Simulation summary

Crystal; Case; Method; Remark; rms hole–defect scattering matrix element of the dopant multiplied by supercell volume Ω, for q = 0.75 Å⁻¹ at 0.30 eV from the valence band maximum [eV Å³]
cubic BN (F-43m) containing 1.3×10²¹ cm⁻³ substitutional Be on B sites (1.56% site fraction); neutral dopants on a regular lattice, r2SCAN cell of the dopant-free crystal, SOC off; LAK on r2SCAN geometries; not checked against measurements; 13